Computed values

[r2SCAN] orthorhombic TaMnGe in No. 62: magnetic anisotropy field μ₀H_K calculated self-consistently with r²SCAN = 6.5 T, dimensionless magnetic hardness calculated self-consistently with r²SCAN = 2.38, upper bound on the magnetic energy product calculated self-consistently with r²SCAN = 64 kJ/m³, magnetisation μ_0M computed with the r²SCAN functional = 0.57 T
[r2SCAN] orthorhombic NbCoP in No. 62: magnetic anisotropy field μ₀H_K calculated self-consistently with r²SCAN = 5.3 T, dimensionless magnetic hardness calculated self-consistently with r²SCAN = 3.34, upper bound on the magnetic energy product calculated self-consistently with r²SCAN = 11 kJ/m³, magnetisation μ_0M computed with the r²SCAN functional = 0.24 T